## aqueous-phase C4H5NO4²⁻, singlet; ligand, in any protonation state: iminodiacetate
ωB97M-V/SMD//B3LYP-D4 with 12 explicit outer waters results
remark: a structure keeps a stray imaginary mode
mean IAO-derived total charge carried by the outer-shell waters: -0.74 e

## SiOCH model surface of methylated a-SiO2 (2.8 Si-CH3/nm², 1.4 OH/nm²), reaction O-H* + Mo(PhEt)2 → O-Mo(PhEt)(PhEt·H)* (Mo(PhEt)2 = bis(ethylbenzene)molybdenum), 1.45 nm² cell, gas at 10 Pa
transition-state theory on r2SCAN+rVV10 results
remark: this method missed its lab check on sticking probabilities; a lower path may exist; one patch of a glass that a learned potential made; the saddle may be that of another motion; the slab may have a lower form
Arrhenius activation energy Ea with the adsorbed state as initial state, T = 250 °C: 1.42 eV
log10 of the prefactor of the reaction from the adsorbed state in s⁻¹ at 250 °C: 12.9
log10[k(250 °C)/s⁻¹] for the adsorbed precursor state reacting: -0.8
log10 of the reverse rate constant in s⁻¹ at 250 °C: 3.4
log10 of forward reaction events per site per second at 250 °C, disregarding the reverse reaction: -7.6

## Ge–H bond cleavage in the germanium cluster model GeH(GeH3)F-H by HF2⁻ in aqueous solution, 3 further explicit waters, etchant at 1 mol/L, an alternative to the lowest path found, associative path
ωB97M-V/C-PCM//B3LYP-D4 results
remark: this method missed its lab check; rough, as a constrained structure stands in for a saddle; ωB97M-V's barriers for Ge and SiGe are far above those from measured etch rates
free energy of activation ΔG_act (25 °C, max. rise from reactants or any prior minimum): 129.8 kJ/mol

## gaseous Rh(PF3)2⁻, singlet, anion of: bis(trifluorophosphine)rhodium
ωB97X-D3(BJ) results
Rh(center)–P(ligand) distance: 2.085 Å
phosphorus–rhodium–phosphorus angle: 117 degrees

## adsorbed Co(CO)3(NO) on CoSi(100) (mixed Co/Si termination, Cl precoverage 6.8 nm⁻²), 1.17 nm² cell
r2SCAN+rVV10//rev-vdW-DF2 results
remark: the same calculation in rev-vdW-DF2 missed its lab check on clean surfaces; the surface itself rearranges; a bond is so stretched that an adsorbate may be little more than its pieces; the layer rearranges into a higher form than its reference, and a lower one may exist; the slab's lower magnetic state isn't used
ΔE_ads (negative for stable adsorption): -2.03 eV

## gaseous TaF4(NHtBu)⁻, doublet, anion of: (tert-butylamido)tetrafluorotantalum
ωB97X-D3(BJ) results
Hirshfeld charge of the tantalum atom: 0.60 e
lowest F Hirshfeld atomic charge: -0.36 e
most positive Hirshfeld charge on a single F atom: -0.30 e
Hirshfeld charge on the tert-butylamido ligand: -0.29 e
Hirshfeld spin density on Ta: 0.79
minimum F atomic spin population (Hirshfeld): 0.01

## an isolated pair of neutral Sb and Hf atoms, lowest electronic state found, spin-unrestricted
scalar-relativistic r2SCAN results
spin-squared expectation value ⟨S²⟩ at 0.9 Å: 0.75
spin-squared expectation value ⟨S²⟩ at 1 Å: 0.75
spin-squared expectation value ⟨S²⟩ at 1.1 Å: 3.76
spin-squared expectation value ⟨S²⟩ at 1.2 Å: 3.76
spin-squared expectation value ⟨S²⟩ at 1.3 Å: 3.77
spin-squared expectation value ⟨S²⟩ at 1.4 Å: 3.77

## Ru(0001) (clean surface), reaction [CH3O3S]* + HfCp(NMe2)3 → NMe2* + [CH3O3S]Hf(C5H5)(NMe2)2* (HfCp(NMe2)3 = (cyclopentadienyl)tris(dimethylamido)hafnium) at a full inhibitor layer of methanesulfonic acid (bound by MeSO3H → CH3SO3* + ½ H2; 5.7 per nm²), 1.57 nm² cell
optB88-vdW//r2SCAN+rVV10 results
remark: not checked against measurements; from a constrained structure, not a true saddle; its electronic state is in doubt
energy of the transition state with respect to the separated reactants: 5.46 eV
surface reaction barrier starting from the adsorbed state: 6.38 eV